First-principles data

SrCu3 [R-3m] was studied in PET-MAD-S 1.6 (machine-learned potential), where its bulk modulus equals 57 GPa.
Ag2GeHgTe4 [No. 82] was studied in PET-OMAD-S (machine-learned potential), where its bulk modulus equals 44 GPa.
Within PBEsol, Sb2ScY [No. 59] is found to have a bulk modulus of 69 GPa.
O6RuZn4 [No. 167] was studied in SevenNet-l3i5 (machine-learned potential), where its bulk modulus equals 117 GPa.
Ag2Br4Zn [No. 111] was studied in PET-OMat-S+D3(BJ) (machine-learned potential), where its bulk modulus equals 18 GPa.
IrSF [P3m1] was studied in SevenNet-l3i5+D3(BJ) (machine-learned potential), where its bulk modulus equals 53 GPa.
Co3Fe4Pd [No. 139] was studied in r2SCAN (remark: doubtful: it relaxed to a cell whose proportions differ from the given one's by over 8%), where its bulk modulus equals 187 GPa.
Ba2InPt2 [No. 15] was studied in MACE-MPA-0 (machine-learned potential), where its bulk modulus equals 49 GPa.
F18Os2RuZn3 [No. 143] was studied in SevenNet-0 (machine-learned potential), where its bulk modulus equals 19 GPa.
HfPtS3Se [No. 6] was studied in PET-OMAD-S+D3(BJ) (machine-learned potential) (remark: doubtful: it relaxed to a cell whose proportions differ from the given one's by over 8%), where its bulk modulus equals 54 GPa.
Within EAM (force field), Co3MoNi4 [No. 139] is found to have a bulk modulus of 162 GPa.
Within PBEsol, NiRh3Al8 [Pm-3m] is found to have a bulk modulus of 130 GPa.
Within r²SCAN+D3(BJ), NiPdPt2S8 [No. 2] is found to have a bulk modulus of 47 GPa.
CoB [Cmcm] was studied in PET-OMat-S (machine-learned potential), where its bulk modulus equals 287 GPa.
Within rigid-ion Morse (force field), GeO14Sc4Si3 [No. 1] is found to have a bulk modulus of 150 GPa.
Cu2Ni3Pd2 [No. 8] was studied in EAM (force field), where its bulk modulus equals 129 GPa.
Nb2Rh3Zn [No. 123] was studied in PBEsol, where its bulk modulus equals 225 GPa.
C2Hf3N3Ti2 [No. 44] was studied in PET-OMat-S (machine-learned potential), where its bulk modulus equals 244 GPa.
Al3Ca2Ir2 [No. 12] was studied in PBEsol, where its bulk modulus equals 82 GPa.
Within PBEsol, Zr4Ta2SiC4 [C2/m] is found to have a bulk modulus of 188 GPa.
As2BrClSr4 [No. 10] was studied in r2SCAN, where its bulk modulus equals 31 GPa.
CoFe3Ni3Pt [No. 69] was studied in MACE-MPA-0 (machine-learned potential), where its bulk modulus equals 196 GPa.
Au2Ta5W [No. 115] was studied in PET-OMAD-S (machine-learned potential), where its bulk modulus equals 207 GPa.
Ir2Ti2Y [No. 139] was studied in PBEsol, where its bulk modulus equals 158 GPa.